When BeZn4Te5 (space group I-4) is calculated with hybrid DFT (HSE06), the calculated minimum vertical band gap is 2.750 eV. We ran hybrid DFT (HSE06) on HgSn3S4 (space group P-43m) (remark: doubtful: the gap is so narrow that the bands may be crossed or inverted) and found that its calculated minimum vertical band gap is 1.218 eV. We ran hybrid DFT (HSE06) on AgSrAsS4 (space group I-4) and found that its calculated minimum vertical band gap is 3.054 eV. When Pb3CdS2Se2 (space group R3m) (-2.25% biaxial strain in the (11-20) plane) is calculated with hybrid DFT (HSE06), the calculated minimum vertical band gap is 0.959 eV, the energy relative to the unstrained structure is 7.388 meV per atom and the mean biaxial stress (tension positive) is -2.030 GPa.